Simulation summary

* monoclinic hafnia, W incorporated on the Hf sublattice complexed with Al incorporated on the Hf sublattice, charge -1, spin 1, about C1 symmetry, nucleus: Hf with 7 O at 2.02 to 2.32 Å, 3.35 Å from the atom with the most spin: PBEsol on HSE06 geometries site spin magnetisation (Voronoi-cell integration) 0.010 electrons